First-principles data

Task: estimate the r²SCAN+rVV10 result for K2AgBi (Cmcm).
Answer: lowest optical vibration at Γ 48 cm⁻¹ and highest vibration at Γ, with the longitudinal shift 175 cm⁻¹

Task: estimate the r²SCAN+rVV10 result for Cs₂NaAl₃F₁₂ (R-3m, #166) (remark: without LO-TO splitting).
Answer: highest zone-center phonon frequency 693 cm⁻¹

Q: What does HSE06 give for ordered ZrBr₀.₅Cl₀.₅ (R3m, #160)?
A: The calculated band gap is 0.0 eV.

Task: estimate the r²SCAN result for RbBiF₆ (P4₂/m, #84).
Answer: calculated band gap 4.0 eV

Q: What does r²SCAN give for RbCu2TaS4 (Pbcm)?
A: The formation energy is -1.0 eV per atom.

Task: estimate the r²SCAN result for CsClF (I4/mmm).
Answer: calculated least direct gap 3.57 eV

Q: What does HSE06 give for PbAl₂Te₄ (I422, #97)?
A: The calculated least direct gap is 1.56 eV.

Task: estimate the r²SCAN result for C15 CuBe₂.
Answer: phonon-limited resistivity at 300 K along the best direction in r2SCAN 4.78 μΩ cm, ratio of the highest to the lowest resistivity by direction in r2SCAN 1, phonon-limited resistivity at 77 K by Ziman's formula in r2SCAN 0.32 μΩ cm, rise of the phonon-limited resistivity with temperature at 300 K in r2SCAN 0.484 % per K, Drude lifetime of the electrons at 300 K in r2SCAN 29.5 fs and plasma energy in r2SCAN 5.89 eV

Q: What does r²SCAN with independent particles and HSE06's gap give for KBr₂F (Pmc2₁, #26) (gap: HSE06, wavelength: 589, thickness: 500)?
A: The absorption coefficient at 589 nm is 0.00 per μm, the limiting solar efficiency of a film 500 nm thick is 0.5 %, the electronic permittivity by independent particles is 3.20 and the Abbe number is 16.3.

Task: estimate the r²SCAN+rVV10 result for tetragonal TlSe.
Answer: lowest optical vibration at Γ 20 cm⁻¹ and highest vibration at Γ, with the longitudinal shift 197 cm⁻¹

Q: What does GGA-PBEsol give for Y₇Pt₃ (P6₃mc, #186) (remark: the magnetic order is undecided)?
A: The largest atomic moment is 0.11 μB, the magnetisation is 0.06 T and the size of the spin polarisation at Fermi level is 18 %.

Task: estimate the rev-vdW-DF2 result for NbMo₂ReTe₈ (Pmm2, #25).
Answer: net magnetic moment 0.0 μB per atom

Task: estimate the the Bethe-Salpeter equation (on r²SCAN's bands, from G0W0's gap) result for CaMgAs2O7 (C2) (gap: G0W0).
Answer: calculated photon energy of the first bright exciton (counted from G0W0's gap) 6.00 eV

Q: What does r²SCAN+D4 give for xenotime YPO₄?
A: The net magnetic moment is 0.0 μB per atom.

Q: What does r²SCAN give for ZnPtS2 (P42/mmc)?
A: The density is 7.02 g/cm³, the energy above competing phases is 97 meV/atom and the cohesive energy is 3.93 eV/atom.

Q: What does PBEsol, harmonic give for H₃OF (Cc, #9)?
A: The lowest optical phonon at Γ (negative if imaginary) by PBEsol is 104 cm⁻¹, the highest phonon at Γ without the LO shift by PBEsol is 3137 cm⁻¹, the lowest phonon among the waves that double the cell (negative if imaginary) by PBEsol is 50 cm⁻¹, the most imaginary phonon (negative, or 0 if there is none) by PBEsol is 0 cm⁻¹, the top of the phonon spectrum by PBEsol is 3142 cm⁻¹ and the mean phonon frequency by PBEsol is 1075 cm⁻¹.

Task: estimate the r²SCAN result for LiTaOF₄ (Pnma, #62).
Answer: formation energy -3.4 eV per atom

Task: estimate the r²SCAN+rVV10 result for K₂Hf₃Se₆ (C2/m, #12).
Answer: density 6.22 g/cm³, cohesive energy 5.02 eV/atom and states at Fermi level 0.34 per eV per atom

Q: What does r²SCAN give for NaGeI₃ (Cmc2₁, #36)?
A: The electronic permittivity is 5.70.

Q: What does r²SCAN, of the electrons alone, at long wavelengths give for WMo2Te2O15 (Cc)?
A: The refractive index is 2.318 and the birefringence is 0.205.

Q: What does r²SCAN+rVV10 give for Li₃AuS₂ (Ibam, #72)?
A: The density is 4.64 g/cm³, the energy above competing phases is -4 meV/atom and the cohesive energy is 3.63 eV/atom.

Task: estimate the HSE06 result for KNaB2O4 (R32).
Answer: calculated least direct gap 5.84 eV

In the lab, CsB3O5 (P212121) shows an optical gap of 7.42 eV (absorption edge).
Q: What does HSE06 give for CsB3O5 (P212121)?
A: The calculated band gap is 7.2 eV.

Q: What does a calculation of effective masses (r²SCAN on HSE06's structure, without spin-orbit coupling) give for ZnAlSbSe (R3m)?
A: The hole mass in the lightest direction is 0.29 mₑ, the hole mass in the heaviest direction is 2.14 mₑ, the holes' distance to the next band at their edge is 0.00 eV, the electrons' least distance to the next band, among the states near their edge is 2.14 eV, the holes' least distance to the next band, among the states near their edge is 0.00 eV and the mean mass of the heavier carrier in r2SCAN is 0.41 mₑ.